First-principles data

[transition-state theory on optB88-vdW//r²SCAN+rVV10] bare W(110), reaction [C4H9S]* + MoO2(acac)2 → acac* + [C4H9S]MoO2(acac) (MoO2(acac)2 = bis(acetylacetonato)dioxomolybdenum) at a full inhibitor layer of butanethiol (bound by BuSH → C4H9S* + ½ H2; 6.1 per nm²), less one molecule per cell,, 1.48 nm² cell, gas at 10 Pa (remark: not checked against measurements; from a constrained structure, not a true saddle; its electronic state is in doubt; the reference layer relaxed to a lower form; with estimated vibrations): lg(k/s⁻¹) for the reaction starting from the adsorbed state, 250 °C = -29.4
[transition-state theory on ωB97M-V//r²SCAN+rVV10] amorphous HfO2 with 6.7 OH per nm², reaction O-H* + HfCl4 → O-HfCl3* + HCl at a full inhibitor layer of isopropanol (bound by iPrOH + OH* → C3H7O* + H2O; 5.0 per nm²), 1.19 nm² cell, gas at 10 Pa (remark: not checked against measurements; from a constrained structure, not a true saddle; one patch of a glass that a learned potential made; with estimated vibrations): lg(k/s⁻¹) for the reaction starting from the adsorbed state, 250 °C = -9.6